gas-phase dissociation Ti(OtBu)3⁻ → Ti(OtBu)2 + OtBu⁻ by ωB97M-V//ωB97X-D3(BJ) (remark: not checked against measurements) => reaction energy for dissociation at 0 K 3.15 eV
*N2H4 + *Br → *NH2NH + *HBr on W(110) by rev-vdW-DF2 (remark: this method missed its lab check; a lower path, on which other bonds change too, may exist) => transition-state energy relative to the separately adsorbed reactants 2.25 eV
Ga-doped Si (Fd-3m, 7.7×10²⁰ cm⁻³, 1.56 at.% substitutional Ga), periodic array of neutral dopants, at the undoped r2SCAN lattice, no spin-orbit coupling by DFT (r2SCAN) (remark: not checked against measurements) => M_rms·V_cell for dopant scattering of holes (q = 0.58 Å⁻¹, states 0.29 eV from Ev) 73 eV Å³
exposed (011) plane of HfO2 in the polar orthorhombic Pca21 structure, polar axis c, with water at a chemical potential of -1.5 eV from a free molecule's energy at 0 K, lowest termination found, mean of both sides, with H⁺ taken off on the polarization's positive face and H⁺ added on its negative one by r2SCAN+rVV10 (remark: not checked against measurements) => water coverage 5.4 H2O per nm²